At the r2SCAN+U level, MgMnO₂ (I-42d) shows a maximum magnetic moment on an individual atom of 4.00 μ_B, a magnetization of 0.00 T and a min(E_non-FM) − EFM of -118 meV per magnetic atom.

At the r2SCAN meta-GGA level, Mo2CoNiPt3 (C2/m) shows a maximum magnetic moment on an individual atom of 2.08 μ_B and an absolute value of the spin polarization at EF of 12 %.

According to r2SCAN meta-GGA, NiMoN₂ (R3m) has a maximum magnetic moment on an individual atom of 1.43 μ_B, a magnetization of 0.00 T, an absolute value of the spin polarization at EF of 0.00 % and a min(E_non-FM) − EFM of -74 meV per magnetic atom.

At the HSE06 hybrid DFT level, BaLa₂Re₄O₁₂ (Amm2) shows a maximum magnetic moment on an individual atom of 1.20 μ_B and a magnetization of 0.00 T.

At the r2SCAN meta-GGA level, YCoHfN₃ (C2/m) shows a maximum magnetic moment on an individual atom of 2.12 μ_B, a magnetization of 0.00 T and a min(E_non-FM) − EFM of -67.5 meV per magnetic atom.

At the r2SCAN meta-GGA level, Hf₂TiNbAl₂ (P-4m2) (remark: the magnetic order is undecided) shows a maximum magnetic moment on an individual atom of 0.38 μ_B, a magnetization of 0.00 T, an absolute value of the spin polarization at EF of 0.00 % and a min(E_non-FM) − EFM of -4 meV per magnetic atom.

At the r2SCAN+U level, KV₄O₈(PO₄)·4H₂O (P2/c) shows a maximum magnetic moment on an individual atom of 0.67 μ_B, a magnetization of 0.00 T and a min(E_non-FM) − EFM of -12 meV per magnetic atom.

According to r2SCAN meta-GGA, Fe₃CoB₃ (I4₁/amd) (remark: the magnetic order is undecided) has a maximum magnetic moment on an individual atom of 2.83 μ_B, a magnetization of 1.39 T, an absolute value of the spin polarization at EF of 20 % and a min(E_non-FM) − EFM of 0.0 meV per magnetic atom.

According to DFT (PBEsol), Nb₄Mn₆ZnGa (P-3m1) (remark: the magnetic order is undecided) has a maximum magnetic moment on an individual atom of 0.34 μ_B, a magnetization of 0.14 T, an absolute value of the spin polarization at EF of 45 % and a min(E_non-FM) − EFM of 1 meV per magnetic atom.

According to r2SCAN+U, Fe₈Ti₃O₁₈ (C2/m) has a maximum magnetic moment on an individual atom of 3.94 μ_B, a magnetization of 0.00 T and a min(E_non-FM) − EFM of -185 meV per magnetic atom.

At the r2SCAN meta-GGA level, HfTi7 (Fm-3m) shows a maximum magnetic moment on an individual atom of 0.46 μ_B, a magnetization of 0.00 T, an absolute value of the spin polarization at EF of 0.00 % and a min(E_non-FM) − EFM of -4 meV per magnetic atom.

According to r2SCAN+U, Zn3VO5 (Cmcm) (remark: the magnetic order is undecided) has a maximum magnetic moment on an individual atom of 1.32 μ_B, a magnetization of 0.17 T, an absolute value of the spin polarization at EF of 47 % and a min(E_non-FM) − EFM of 0.0 meV per magnetic atom.

According to r2SCAN meta-GGA, Ni18GaO38 (R-3) (remark: the magnetic order is undecided) has a maximum magnetic moment on an individual atom of 0.08 μ_B, a magnetization of 0.02 T, an absolute value of the spin polarization at EF of 73 % and a min(E_non-FM) − EFM of 3 meV per magnetic atom.

According to r2SCAN meta-GGA, FeCoIr2 (I-4m2) (remark: the magnetic order is undecided) has a maximum magnetic moment on an individual atom of 3.02 μ_B, a magnetization of 1.07 T, an absolute value of the spin polarization at EF of 24 % and a min(E_non-FM) − EFM of 6 meV per magnetic atom.

According to r2SCAN meta-GGA, Ba3Sc2V2P2O5 (I4/mmm) has a maximum magnetic moment on an individual atom of 1.55 μ_B, a magnetization of 0.00 T and a min(E_non-FM) − EFM of -78 meV per magnetic atom.

At the r2SCAN+U level, NbV₂O₆ (P2₁/c) (remark: the magnetic order is undecided) shows a maximum magnetic moment on an individual atom of 1.43 μ_B, a magnetization of 0.36 T and a min(E_non-FM) − EFM of 0.0 meV per magnetic atom.